Calculations on substitutional Nb on the W site in amorphous W₂N (arithmetic mean over sites) with RPBE on r2SCAN geometries (remark: not checked against measurements; a learned potential made the glass; some hops end in hardly any well; sites were chosen for an easy hop of the host's atom) yield an energy barrier for hopping into an adjacent W vacancy of 1.10 eV and an activation energy of the vacancy hop relative to that of W itself (difference in barriers minus vacancy binding) of -0.75 eV.
With DFT-r2SCAN, we obtain for Ru on W's site in amorphous Ru46W28N26 (mean over sites) (remark: not checked against measurements; a learned potential made the glass; some hops end in hardly any well; only 2 sites gave a value; sites were chosen for an easy hop of the host's atom) an energy barrier for hopping into an adjacent W vacancy of 1.26 eV and an activation energy of the vacancy hop relative to that of W itself (difference in barriers minus vacancy binding) of -0.05 eV.
With RPBE on r2SCAN geometries, we obtain for substitutional Al on the W site in amorphous WSi₂ (arithmetic mean over sites) (remark: not checked against measurements; a learned potential made the glass; sites were chosen for an easy hop of the host's atom) an energy barrier for hopping into an adjacent W vacancy of 0.68 eV.